Computed values

With r2SCAN meta-GGA, we obtain for Ru2Co3Rh (space group Pmm2) a ρ of 10.60 g/cc, an avg. NN distance rNN of 2.553 Å, a unit cell dimension a of 2.662 Å, a b lattice parameter of 3.620 Å, a unit-cell edge length c of 7.837 Å and an average of the 12 shortest interatomic distances from the Ru site of 2.621 Å.